| Formula | Space group | Case | Theory | Result |
|---|---|---|---|---|
| alpha-Al2O3 | R-3c | La on Al's site next to La on Al's site, charge +1, spin 1/2, about C1 symmetry | PBEsol on HSE06 geometries | net spin on all the Al atoms -0.01 electrons; net spin on all the La atoms 0.04 electrons; net spin on all the O atoms 0.96 electrons |
| wurtzite AlN | P6$_{3}$mc, hexagonal | $\mathrm{Va_{N}}$-$\mathrm{Hf_{Al}}$ pair, net charge 0, S = 1 spin state, roughly Cs-symmetric | HSE06 | net spin on all the Al atoms 0.84 electrons; net spin on all the Hf atoms 0.68 electrons; net spin on all the N atoms 0.47 electrons |